Compound; Space group; Method; Remark; ΔH_f [eV atom⁻¹]
orthorhombic Sn7InNi4; Amm2; PET-OMat-S (machine-learned potential); -; -0.15
monoclinic In2AlGaSb4; Cm; DFT (PBEsol); -; -0.09
tetragonal Ni3PdSi2; P4mm; HSE06 hybrid DFT; -; -0.63
CsNaMg2As2; P4mm; optB88-vdW; -; -0.77
VTaP2; P-3m1; HSE06 hybrid DFT; -; -0.96
LaBiAl2O6; Imm2; WC; doubtful: it includes the strain energy of another functional's geometry; -2.76
orthorhombic TiNbHf2N4; Pmm2; HSE06 hybrid DFT; doubtful: it includes the strain energy of another functional's geometry; -1.59
tetragonal Ag4NiCo; P4/mmm; BLYP; doubtful: it includes the strain energy of another functional's geometry; 0.30
rhombohedral ZnAgPdCa; R3m; WC; -; -0.41
monoclinic AlGaCu2Te2Se2; C2; r2SCAN meta-GGA; -; -0.50
monoclinic Ti4CN3; P2/m; MACE-MPA-0 (machine-learned potential); -; -1.50
triclinic AgTa2F12; P-1; r2SCAN meta-GGA; doubtful: it includes the strain energy of another functional's geometry; -3.03
tetragonal Al5CuY; P4/mmm; r2SCAN meta-GGA; -; -0.30
orthorhombic NbSi; Pnma; DFT (PBEsol); -; -0.63
monoclinic Zn2Mg2STe2Se; Pm; DFT-LDA; doubtful: it includes the strain energy of another functional's geometry; -0.77
Ba2TeSe2S; P1; r2SCAN meta-GGA; -; -1.57
Zn2HfO4; Cmmm; r2SCAN meta-GGA; -; -2.46
rhombohedral ordered Ge3.5Si2.5C; R3m; optB88-vdW; doubtful: it includes the strain energy of another functional's geometry; 0.36
tetragonal Cs2AsBr5; I4mm; r2SCAN meta-GGA; -; -1.43
rhombohedral ordered In0.6Ga0.4N; R3m; DFT (PBEsol); -; -0.15
tetragonal NbGaO4; I-4; r2SCAN+rVV10; -; -2.42
orthorhombic W2Ni2TiHf; Imm2; r2SCAN meta-GGA; -; -0.06
hexagonal ZnGaZr6; P-6m2; vdW-DF-cx; -; -0.23
La2AsSe; P4/mmm; HSE06 hybrid DFT; doubtful: it includes the strain energy of another functional's geometry; -2.07